{"compound": "BaSr3Mn4O12 (barium strontium manganese oxide)", "space_group": "No. 187", "method": "r²SCAN+U", "shear modulus μ [GPa]": 79, "E [GPa]": 199}
{"compound": "Pd5CuZn3", "space_group": "I4mm", "method": "r2SCAN", "shear modulus μ [GPa]": 56, "E [GPa]": 150}
{"compound": "BaPd2Ge2", "space_group": "I4/mmm", "method": "PBEsol", "shear modulus μ [GPa]": 23, "E [GPa]": 61}
{"compound": "V3Fe5CuGe (vanadium iron copper germanide)", "space_group": "No. 160", "method": "r2SCAN", "shear modulus μ [GPa]": 37, "E [GPa]": 103}